According to r²SCAN, the complex formed by gallium substituting for hafnium and carbon substituting for oxygen in ordered Hf₀.₅Zr₀.₅O₂ (No. 7) (alloy with ordered site occupancies, energetically preferred defect structure taken separately for each charge) (remark: not checked against measurements) has a V_rel (q = +1, E_F = VBM) of 3.5 Å3, a defect relaxation volume in charge state +1 at E_F = E_CBM of 5.6 Å3, a change in formation energy per unit tensile biaxial strain in the (001) plane for charge state +1 with the Fermi level at the valence band maximum of 22 meV/% and a rate of change of formation energy with axial tensile strain, stress applied along [100] only, charge +1, electron chemical potential at the valence band maximum of -23 meV/%. At the GGA-PBEsol level, the magnesium interstitial in CaF₂ (No. 225) (at the global minimum of its migration energy profile) (remark: a rival form or path lies close; not checked against measurements) shows a V_rel (q = +2, E_F = VBM) of 16.5 Å3 and a defect relaxation volume in charge state +2 at E_F = E_CBM of 38.2 Å3. According to HSE, the complex formed by the hydrogen interstitial and manganese substituting for gallium in GaN (global-minimum configuration found for each charge state) (remark: not checked against measurements) has a V_rel (q = +1, E_F = VBM) of 7.4 Å3, a defect relaxation volume in charge state +1 at E_F = E_CBM of 13.5 Å3, a change in formation energy per unit tensile biaxial strain in the (001) plane for charge state +1 with the Fermi level at the valence band maximum of -122 meV/%, a strain derivative of the defect formation energy for uniaxial stress along [100] (tensile strain positive), charge state +1, E_F at the VBM, minimum over defect orientations of -88 meV/% and a max ∂E_form/∂ε for [100] uniaxial stress, tension positive, maximum taken over orientations, charge state q = +1, ε_F = VBM of -18 meV/%. According to HSE, the complex formed by yttrium substituting for aluminum and boron substituting for aluminum in AlN (global-minimum configuration found for each charge state) (remark: not checked against measurements) has a relaxation volume in charge state 0 of 5.6 Å3, a rate of change of formation energy with (001) in-plane biaxial tensile strain at charge 0 of -249 meV/%, a strain derivative of the defect formation energy for uniaxial stress along [100] (tensile strain positive), charge state 0, minimum over defect orientations of -137 meV/% and a highest slope of formation energy vs. tensile strain among defect orientations, uniaxial stress along [100], charge 0 of 9 meV/%. At the DD-r2SCAN level, Ga on Al's site next to Hf on Al's site in θ-Al2O3 (C2/m) (in its lowest form at each charge) (remark: not checked against measurements) shows a V_rel (q = -1, E_F = VBM) of 13.3 Å3, a defect relaxation volume in charge state -1 at E_F = E_CBM of 6.0 Å3, a change in formation energy per unit tensile biaxial strain in the (001) plane for charge state -1 with the Fermi level at the valence band maximum of -212 meV/% and a rate of change of formation energy with axial tensile strain, stress applied along [100] only, charge -1, electron chemical potential at the valence band maximum of -24 meV/%. According to HSE, the complex formed by a silicon antisite on the carbon site and a silicon antisite on the carbon site in 4H-SiC (global-minimum configuration found for each charge state) (remark: not checked against measurements) has a V_rel (q = +2, E_F = VBM) of 26.4 Å3, a defect relaxation volume in charge state +2 at E_F = E_CBM of 27.2 Å3, a change in formation energy per unit tensile biaxial strain in the (001) plane for charge state +2 with the Fermi level at the valence band maximum of -594 meV/%, a strain derivative of the defect formation energy for uniaxial stress along [100] (tensile strain positive), charge state +2, E_F at the VBM, minimum over defect orientations of -344 meV/% and a max ∂E_form/∂ε for [100] uniaxial stress, tension positive, maximum taken over orientations, charge state q = +2, ε_F = VBM of -17 meV/%. At the DD-r2SCAN level, S on O's site next to interstitial H in monoclinic HfO2 (P21/c) (in its lowest form at each charge) (remark: not checked against measurements) shows a V_rel (q = +1, E_F = VBM) of 3.1 Å3, a defect relaxation volume in charge state +1 at E_F = E_CBM of 4.4 Å3, a change in formation energy per unit tensile biaxial strain in the (001) plane for charge state +1 with the Fermi level at the valence band maximum of -305 meV/% and a rate of change of formation energy with axial tensile strain, stress applied along [100] only, charge +1, electron chemical potential at the valence band maximum of 13 meV/%. At the DD-r2SCAN level, Al on Si's site next to Te on Si's site in diamond cubic Si (Fd-3m) (in its lowest form at each charge) shows a relaxation volume in charge state 0 of 16.2 Å3, a rate of change of formation energy with (001) in-plane biaxial tensile strain at charge 0 of -127 meV/%, a strain derivative of the defect formation energy for uniaxial stress along [110] (tensile strain positive), charge state 0, minimum over defect orientations of -80 meV/% and a highest slope of formation energy vs. tensile strain among defect orientations, uniaxial stress along [110], charge 0 of -39 meV/%. According to HSE, the complex formed by aluminum substituting for zirconium and aluminum substituting for zirconium in monoclinic ZrO₂ (global-minimum configuration found for each charge state) (remark: not checked against measurements) has a V_rel (q = -2, E_F = VBM) of -6.9 Å3, a defect relaxation volume in charge state -2 at E_F = E_CBM of -5.8 Å3, a change in formation energy per unit tensile biaxial strain in the (001) plane for charge state -2 with the Fermi level at the valence band maximum of 211 meV/% and a rate of change of formation energy with axial tensile strain, stress applied along [100] only, charge -2, electron chemical potential at the valence band maximum of -12 meV/%. According to HSE, the complex formed by a lanthanum vacancy and fluorine substituting for oxygen in rhombohedral AlLaO₃ (No. 167) (global-minimum configuration found for each charge state) (remark: rough, as the host's stress is far from linear; not checked against measurements) has a V_rel (q = -2, E_F = VBM) of -0.4 Å3, a defect relaxation volume in charge state -2 at E_F = E_CBM of 2.5 Å3, a change in formation energy per unit tensile biaxial strain in the (001) plane for charge state -2 with the Fermi level at the valence band maximum of 87 meV/%, a strain derivative of the defect formation energy for uniaxial stress along [100] (tensile strain positive), charge state -2, E_F at the VBM, minimum over defect orientations of -47 meV/% and a max ∂E_form/∂ε for [100] uniaxial stress, tension positive, maximum taken over orientations, charge state q = -2, ε_F = VBM of 52 meV/%. At the DD-r2SCAN level, the complex formed by a gallium vacancy and cadmium substituting for gallium in GaP (global-minimum configuration found for each charge state) (remark: the pair may not be bound; not checked against measurements) shows a V_rel (q = -4, E_F = VBM) of -0.8 Å3, a defect relaxation volume in charge state -4 at E_F = E_CBM of 10.6 Å3, a (dE_f/dε_∥)_min over orientations, (001) biaxial strain, tension positive, q = -4, E_F = E_VBM of -2 meV/%, a (dE_f/dε_∥)_max over orientations, (001) biaxial strain, tension positive, q = -4, E_F = E_VBM of 19 meV/%, a strain derivative of the defect formation energy for uniaxial stress along [110] (tensile strain positive), charge state -4, E_F at the VBM, minimum over defect orientations of -3 meV/% and a max ∂E_form/∂ε for [110] uniaxial stress, tension positive, maximum taken over orientations, charge state q = -4, ε_F = VBM of 14 meV/%. At the DD-r2SCAN level, Al on Ge's site next to Y on Ge's site in α-quartz GeO2 (P3121) (in its lowest form at each charge) (remark: not checked against measurements) shows a V_rel (q = -1, E_F = VBM) of 24.1 Å3 and a defect relaxation volume in charge state -1 at E_F = E_CBM of 16.5 Å3. At the r²SCAN level, iron substituting for hafnium in hafnon (HfSiO₄) (global-minimum configuration found for each charge state) (remark: not checked against measurements) shows a V_rel (q = -2, E_F = VBM) of 4.1 Å3 and a defect relaxation volume in charge state -2 at E_F = E_CBM of -3.9 Å3. According to r²SCAN, Arᵢ migration in Ti₂N (No. 136) (Ar adjacent to 6 Ti and 6 N at the highest saddle of the three-dimensional diffusion path, with host N shifted out of lattice positions) (remark: rough, from a coarse k-mesh) has a defect relaxation volume of 19.1 Å3. At the HSEsol level, the complex formed by a monovacancy and substitutional beryllium in C (No. 227) (global-minimum configuration found for each charge state) shows a relaxation volume in charge state 0 of 0.0 Å3, a rate of change of formation energy with (001) in-plane biaxial tensile strain at charge 0 of -1 meV/%, a strain derivative of the defect formation energy for uniaxial stress along [110] (tensile strain positive), charge state 0, minimum over defect orientations of -88 meV/% and a highest slope of formation energy vs. tensile strain among defect orientations, uniaxial stress along [110], charge 0 of 87 meV/%. At the HSE level, Y on Zr's site next to interstitial H in ZrSiO4 (I41/amd) (in its lowest form at each charge) (remark: not checked against measurements) shows a relaxation volume in charge state 0 of 10.0 Å3, a rate of change of formation energy with (001) in-plane biaxial tensile strain at charge 0 of -204 meV/%, a strain derivative of the defect formation energy for uniaxial stress along [100] (tensile strain positive), charge state 0, minimum over defect orientations of -131 meV/% and a highest slope of formation energy vs. tensile strain among defect orientations, uniaxial stress along [100], charge 0 of -64 meV/%. According to r²SCAN, the complex formed by a tantalum vacancy and the boron interstitial in TaSi₂ (No. 180) (in a hole beside the vacant site) has an Ω_rel (supercell size: 243 sites) of 2.3 Å3, a nearest defect atom–Si distance of 1.98 Å, a d(B–vac) of 2.67 Å and a Bader charge on the B point-defect atom of -2.43 e. According to HSE, Fe on Si's site in zinc-blende SiGe (F-43m) (an ordered alloy, in its lowest form at each charge) (remark: not checked against measurements) has a V_rel (q = -1, E_F = VBM) of 4.0 Å3, a defect relaxation volume in charge state -1 at E_F = E_CBM of 6.8 Å3, a change in formation energy per unit tensile biaxial strain in the (001) plane for charge state -1 with the Fermi level at the valence band maximum of -27 meV/% and a rate of change of formation energy with axial tensile strain, stress applied along [110] only, charge -1, electron chemical potential at the valence band maximum of -13 meV/%. According to r²SCAN, the phosphorus interstitial in AlCo (No. 221) (most favorable position, P surrounded by 4 Co and 4 Al atoms) (remark: run without spin, though r2SCAN would give the crystal moments; rough, from a coarse k-mesh) has a defect relaxation volume of 24.4 Å3. At the r²SCAN level, C at a vacancy of Ni near Ni on Si's site in NiSi₂ (No. 225) (remark: the real crystal may never be dilute in its defects; may depend on the cell's size) shows an Ω_rel (supercell size: 192 sites) of -6.8 Å3, a nearest defect atom–Si distance of 1.82 Å and a Bader charge on the C point-defect atom of -2.65 e. According to HSE, the vanadium interstitial in GaAs (at the global minimum of its migration energy profile) (remark: the same calculation in r2SCAN missed its lab check) has a V_rel (q = +2, E_F = VBM) of 13.1 Å3 and a defect relaxation volume in charge state +2 at E_F = E_CBM of 50.6 Å3. At the r²SCAN level, the complex formed by a niobium vacancy and the boron interstitial in NbSi₂ (No. 180) (in a hole beside the vacant site) shows an Ω_rel (supercell size: 243 sites) of 1.9 Å3, a nearest defect atom–Si distance of 1.99 Å, a d(B–vac) of 2.68 Å and a Bader charge on the B point-defect atom of -2.36 e. According to DD-r2SCAN, the complex formed by sulfur substituting for oxygen and sulfur substituting for oxygen in β-Ga₂O₃ (No. 12) (global-minimum configuration found for each charge state) (remark: the pair may not be bound; not checked against measurements) has a relaxation volume in charge state 0 of 22.1 Å3, a rate of change of formation energy with (001) in-plane biaxial tensile strain at charge 0 of -235 meV/% and a slope of defect formation energy vs. axial tensile strain, uniaxial stress in the [100] direction, q = 0 of -3 meV/%. At the HSE level, the complex formed by sodium substituting for magnesium and lithium substituting for magnesium in MgO (global-minimum configuration found for each charge state) (remark: not checked against measurements) shows a relaxation volume in charge state 0 of 6.4 Å3. According to DD-r2SCAN, Si on B's site next to Si on B's site in cubic BAs (F-43m) (in its lowest form at each charge) (remark: the pair may not be bound; not checked against measurements) has a V_rel (q = +1, E_F = VBM) of 26.9 Å3, a defect relaxation volume in charge state +1 at E_F = E_CBM of 25.9 Å3, a (dE_f/dε_∥)_min over orientations, (001) biaxial strain, tension positive, q = +1, E_F = E_VBM of -393 meV/%, a (dE_f/dε_∥)_max over orientations, (001) biaxial strain, tension positive, q = +1, E_F = E_VBM of -339 meV/%, a strain derivative of the defect formation energy for uniaxial stress along [110] (tensile strain positive), charge state +1, E_F at the VBM, minimum over defect orientations of -201 meV/% and a max ∂E_form/∂ε for [110] uniaxial stress, tension positive, maximum taken over orientations, charge state q = +1, ε_F = VBM of -133 meV/%. According to HSE, the complex formed by substitutional antimony and substitutional aluminum in Ge (global-minimum configuration found for each charge state) has a relaxation volume in charge state 0 of 13.2 Å3, a rate of change of formation energy with (001) in-plane biaxial tensile strain at charge 0 of -78 meV/%, a strain derivative of the defect formation energy for uniaxial stress along [110] (tensile strain positive), charge state 0, minimum over defect orientations of -40 meV/% and a highest slope of formation energy vs. tensile strain among defect orientations, uniaxial stress along [110], charge 0 of -36 meV/%. At the GGA-PBEsol level, the complex formed by an oxygen vacancy and fluorine substituting for oxygen in bixbyite Y₂O₃ (at the global minimum of its migration energy profile) (remark: the pair may not be bound; a rival form or path lies close; not checked against measurements) shows a V_rel (q = +3, E_F = VBM) of 5.4 Å3 and a defect relaxation volume in charge state +3 at E_F = E_CBM of 17.7 Å3. According to HSE, Ag on Zn's site next to F on O's site in wurtzite ZnO (P63mc) (in its lowest form at each charge) (remark: not checked against measurements) has a relaxation volume in charge state 0 of 11.1 Å3, a rate of change of formation energy with (001) in-plane biaxial tensile strain at charge 0 of -106 meV/%, a strain derivative of the defect formation energy for uniaxial stress along [100] (tensile strain positive), charge state 0, minimum over defect orientations of -32 meV/% and a highest slope of formation energy vs. tensile strain among defect orientations, uniaxial stress along [100], charge 0 of -29 meV/%. At the HSE level, the complex formed by a tin vacancy and antimony substituting for tin in rutile SnO₂ (No. 136) (global-minimum configuration found for each charge state) (remark: not checked against measurements) shows a V_rel (q = -3, E_F = VBM) of 6.4 Å3, a defect relaxation volume in charge state -3 at E_F = E_CBM of -20.1 Å3, a change in formation energy per unit tensile biaxial strain in the (001) plane for charge state -3 with the Fermi level at the valence band maximum of -135 meV/% and a rate of change of formation energy with axial tensile strain, stress applied along [100] only, charge -3, electron chemical potential at the valence band maximum of -28 meV/%. At the HSE level, a vacancy of Si in Si2N2O (Cmc21) (in its lowest form at each charge) (remark: a doubtful state; not checked against measurements) shows a V_rel (q = +1, E_F = VBM) of -10.7 Å3 and a defect relaxation volume in charge state +1 at E_F = E_CBM of -1.5 Å3. At the r²SCAN level, the complex formed by a beryllium vacancy and lithium substituting for beryllium in wurtzite BeO (No. 186) (at the global minimum of its migration energy profile) (remark: the pair may not be bound; a rival form or path lies close; not checked against measurements) shows a V_rel (q = -3, E_F = VBM) of 11.7 Å3 and a defect relaxation volume in charge state -3 at E_F = E_CBM of -12.0 Å3. At the RPBE level, Pd on Ta's site next to a vacancy of Ta in theta-TaN (P-6m2) (in the lowest form on its migration path) (remark: a rival form or path lies close; not checked against measurements) shows a defect relaxation volume of -1.9 Å3.